* bare GaN(10-10) surface, ordered monolayer of the sulfonic acid C12H26O3S (R-SO3H → RSO3* + H*, R = dodecyl, H* on a surface anion), 2.43 molecules per nm², 2 per cell: optB88-vdW on rev-vdW-DF2 geometries (remark: not checked against measurements) reaction energy per molecule (from the uncoated surface and the gas, negative if favourable) -5.15 eV
* rutile TiO2, clean (110) surface, ordered monolayer of the phosphonic acid C11H23O3P (R-PO(OH)2 → RPO3H* + H*, R = undec-10-enyl, H* on a surface anion), 3.49 molecules per nm², 2 per cell: BEEF-vdW on rev-vdW-DF2 geometries (remark: not checked against measurements; sensitive to the slab's thickness; protons moved, so the layer isn't quite the equation's product) reaction energy per molecule (from the uncoated surface and the gas, negative if favourable) -2.38 eV
* bare Al(111), ordered monolayer of the carboxylic acid C5H10O2 (R-COOH → RCOO* + ½ H2, R = butyl), 4.15 molecules per nm², 2 per cell: r2SCAN+rVV10 on rev-vdW-DF2 geometries (remark: not checked against measurements; a thicker slab binds a little more weakly) reaction energy per molecule (from the uncoated surface and the gas, negative if favourable) -2.02 eV
* bare Rh(111) surface, ordered monolayer of the alkyne C12H5F17 (R-C≡CH → RCC* + ½ H2, R = 1H,1H,2H,2H-perfluorodecyl), 3.22 molecules per nm², 2 per cell: r2SCAN+rVV10 on rev-vdW-DF2 geometries (remark: not checked against measurements) reaction energy per molecule (from the uncoated surface and the gas, negative if favourable) -3.11 eV, work function of the uncoated surface 5.24 eV